r²SCAN gives C7Sc2Ti6 [C2/m, #12] a calculated density of 4.45 g/cc, an energy relative to competing phases of 15 meV/atom, a cohesive energy of 6.85 eV per atom and a density of states at the Fermi energy of 0.19 per eV per atom. r²SCAN gives Fe3Pd [P4/nmm, #129] a modulus of rigidity of 59 GPa and an elastic modulus (E) of 158 GPa. DD-r2SCANH with spin-orbit coupling predicts that ordered In0.3Al0.7Sb [C222, #21] has a calculated E_gap of 1.43 eV. r²SCAN predicts that Pt5Te4 [I4/m, #87] has a bulk modulus of 76 GPa. HSE06 gives H2Na4Pt5 [P4/mnc, #128] a calculated E_gap of 0.00 eV. r²SCAN gives C4Hf2MoTi [P2/m, #10] a formation energy of -0.78 eV per atom. r²SCAN gives Sb3SnTi4 [P6_3/mmc, #194] (remark: the magnetic order is undecided) a largest local moment of 0.22 μB, a net magnetization of 0.00 T, a magnitude of the spin polarization at the Fermi level of 0.00 % and a magnetic energy difference ΔE = E_other − E_FM (lowest-energy other order) of -1 meV per magnetic atom. r²SCAN gives Mg10In2O13 [P-1] a bulk modulus of 152 GPa. r²SCAN gives CuIn6Ni2 [I4/mmm, #139] a calculated E_gap of 0.00 eV. r²SCAN predicts that the (0001) surface of K2Nb6P3S6 [P63/mcm] has an adsorption energy of the undissociated H2 molecule with the r²SCAN meta-GGA of -0.10 eV. r²SCAN gives B4Be2Ir6NaSr2 [Fddd, #70] a modulus of rigidity of 53 GPa and an elastic modulus (E) of 141 GPa. In experiments on Gd2O3 (bixbyite, Ia-3), the band gap is 5.3 eV. r²SCAN gives Gd2O3 (gadolinium sesquioxide) [R-3m, #166] a calculated E_gap of 3.75 eV.